Simulation summary

ωB97M-V/SMD//B3LYP-D4 run on aqueous cleavage of the Si-O bond of Si(OH)2-O in the ring Si(OH)2O(SiH2O)3 (a cluster model of SiO2) by water (helped by H3PO4), with 3 extra explicit water molecules and 1 M etchant, via an associative route (remark: this method missed its lab check) finished: Gibbs energy of the reactant complex relative to the separated reactants (25 °C) = 23.1 kJ/mol, Gibbs energy of the first intermediate relative to the separated reactants (adduct, 25 °C) = 93.9 kJ/mol, Gibbs energy of the second intermediate relative to the separated reactants (adduct, 25 °C) = 93.1 kJ/mol, Gibbs energy of the third transition state relative to the separated reactants (Si-O breaks, 25 °C) = 93.7 kJ/mol, Gibbs energy of the product complex relative to the separated reactants (25 °C) = 24.5 kJ/mol
optB88-vdW//rev-vdW-DF2 run on SiHCl2 on Ru(0001) (remark: the same calculation in rev-vdW-DF2 missed its lab check) finished: formation energy (against HCl(g), SiH4(g) and H2(g)) = -3.93 eV
transition-state theory on optB88-vdW//r2SCAN+rVV10 run on bare W(110), reaction Hf(NMe2)4 → C8H23HfN4* + H* (by C-H scission; Hf(NMe2)4 = tetrakis(dimethylamido)hafnium) at a full inhibitor layer of butyl(dimethylamino)dimethylsilane (bound by SiMe2(nBu)(NMe2) → SiC8H20N* + ½ H2; 2.0 per nm²), less one molecule per cell,, 1.48 nm² cell, gas at 10 Pa (remark: not checked against measurements; other bonds change too; with estimated vibrations) finished: log10 of the reverse rate constant in s⁻¹ (250 °C) = 0.2
ωB97M-V/C-PCM//B3LYP-D4 run on H2PO4⁻-induced splitting of the B–O bond in the borosilicate glass model B(OH)2-OSi(OH)3 under aqueous conditions, associative alternative to the lowest reaction path identified, at 1 M etchant with 3 more explicit waters (remark: this method missed its lab check) finished: Gibbs energy barrier at 25 °C (largest rise from the reactants or any minimum reached first) = 47.9 kJ/mol
LC-ωPBE-D3(BJ)/SMD//B3LYP-D4 run on the aqueous cleavage of the Ga-N bond of Ga(OH)2(H2O)-NHGa(OH)2(H2O) (a cluster model of GaN) by HO2⁻ (keeping its O-O bond), 3 further explicit waters, etchant at 1 mol/L, a path on which the metal first binds the new group (remark: this method missed its lab check; the change with temperature is unreliable; the metal has fewer neighbors than in many solids, so may react far more easily than its film; the metal may hold too few waters; ωB97M-V's barriers on metals are below measured ones; forms with a further bridge, which can be much lower, were left out) finished: log10 of the Eyring rate per bond in s⁻¹ (80 °C, 1 mol/L of etchant) = 0.9
RPBE ΔSCF on r2SCAN+rVV10 geometries run on 0.5 ML O(3-fold hollow)/Mo(110)-(2×1), Ga atom (in C2H6Ga; bonded to 2 C, and to 2 O of the surface) of reacted GaMe3 (split into C2H6Ga (on O) and CH3 (on Mo)), surface coverage 0.89 nm⁻² (remark: not checked against measurements; other products may be lower) finished: core-level Ga 2p3/2 binding-energy shift (relative to Ga bonded to 3 C in gaseous GaMe3, after adding the adsorbate-free surface's work function) = -0.73 eV
scalar-relativistic MP2 run on an isolated pair of neutral Be and Au atoms, lowest electronic state found, classical scattering by the repulsive part of the potential, by centre-of-mass energy (remark: not checked against measurements) finished: momentum-transfer cross section (at 100 eV) = 2.52 Å², momentum-transfer cross section (at 300 eV) = 1.43 Å², momentum-transfer cross section (at 1000 eV) = 0.659 Å², momentum-transfer cross section (at 3000 eV) = 0.291 Å²
PBE0-D3(BJ)//ωB97X-D3(BJ) run on the gas-phase dissociative electron attachment e⁻ + Al(SiH3)Cl2 → Al(SiH3)Cl + Cl⁻ (remark: not checked against measurements) finished: thermochemical threshold energy at 0 K = 1.34 eV
scalar-relativistic r2SCAN run on isolated Ca⁰–Te⁰ atom pair, lowest-energy spin-unrestricted solution found finished: net number of unpaired spins (0.25 Å apart) = 2, net number of unpaired spins (0.3 Å apart) = 2, net number of unpaired spins (0.35 Å apart) = 2, net number of unpaired spins (0.4 Å apart) = 0.00, net number of unpaired spins (0.45 Å apart) = 0.00, net number of unpaired spins (0.5 Å apart) = 2
r2SCAN+rVV10 run on Si-doped monoclinic ZrO2 (P21/c) with 12.5% of cation sites substituted, zero external stress, random alloy modelled by one Zr28Si4O64 SQS (remark: the monoclinic phase is strongly distorted; a more distorted form of the stress-free monoclinic phase is lower) finished: mean static permittivity (at fixed strain) = 21.7, lowest principal static permittivity (at fixed strain) = 17.8, middle principal static permittivity (at fixed strain) = 22.2, highest principal static permittivity (at fixed strain) = 25.1
RPBE on rescaled r2SCAN geometries run on Al (space group Fm-3m), (111) cleavage through a layer of substitutional Ga on Al sites, gallium sheet concentration 3.63/nm², equivalent to 1 in every 4 primitive planar cells, neutral supercell, split at an interlayer distance of 2.30 Å (remark: not checked against measurements) finished: change in the rigid work of separation per Ga atom (from the pure crystal's) = -0.25 eV, peak traction (in rigid separation, estimated at r2SCAN's peak opening) = 9.80 GPa, relative change in the peak traction (from the pure crystal's, estimated at r2SCAN's peak opening) = -9.4 %
r2SCAN run on amorphous Ga2O3, O atom (bonded to 3 Ga; to 2 Ga without the defect; 3.02 Å from the defect) at an O vacancy holding one H (charge -1; as H on metal; the missing O was bonded to 3 Ga; nearest metals Ga at 1.7 Å, Ga at 1.9 Å, Ga at 2.3 Å, Ga at 3.4 Å and Ga at 3.6 Å) (remark: not checked against measurements; a learned potential made the glass; metals trap two of the electrons, and in HSE06 such forms are almost never as stable as charge +1; without the cell's charged background, about 0.2 eV higher per unit of positive charge; with the core hole its sign may differ) finished: initial-state O 1s binding-energy shift (relative to its element's mean in the defect-free film) = -0.14 eV, initial-state O 1s binding-energy shift (relative to the same atom without the defect) = 0.38 eV